{"compound": "Zr7Cr", "space_group": "Cmmm", "system": "on the lattice of Ta7Cr", "method": "DFT-r2SCAN", "remark": "without LO-TO splitting", "maximum zone-center phonon frequency (no LO-TO splitting) [1/cm]": 253}
{"compound": "manganese germanium nitride", "space_group": "P6_3/mmc, no. 194", "method": "DFT (LDA)", "mean atomic volume [Å^3/atom]": 10.1}
{"compound": "InAlSe3", "space_group": "C2/m, no. 12", "system": "pressure: 3 GPa", "method": "r²SCAN+D3(BJ)", "mean atomic volume [Å^3/atom]": 24.4}
{"compound": "Ba2As", "space_group": "Fm-3m, no. 225", "method": "DFT-HSE06", "density of states within about 0.2 eV of the Fermi energy [states/eV per atom]": 0.487, "avg. Fermi velocity vF [10⁵ m/s]": 5.005}
{"compound": "Hf2ZrS6", "space_group": "P-31m, no. 162", "method": "r²SCAN+rVV10", "remark": "doubtful: it includes the strain energy of another functional's geometry", "HfS2–ZrS2 mixing energy (P-3m1 endmembers as reference) [meV atom⁻¹]": 0.693}
{"compound": "VMnGa", "space_group": "I4mm, no. 107", "system": "uniaxial strain ∥ [001]: +1.5%", "method": "LAK", "mean atomic volume [Å^3/atom]": 13.2}
{"compound": "Ag2Zn3Al", "space_group": "R-3m", "method": "vdW-DF-cx", "mean atomic volume [Å^3/atom]": 15.4}
{"compound": "ordered CdSe0.5Te0.5", "space_group": "Pmc2_1, no. 26", "method": "DFT-PBEsol", "lowest zone-centre optic mode frequency (negative when imaginary) [1/cm]": 28.36, "isotropic average of the lattice thermal conductivity tensor at 300 K [W/m-K]": 3.903, "isotropic average of the lattice thermal conductivity tensor at 300 K in the absence of isotopic disorder [W/m-K]": 3.936}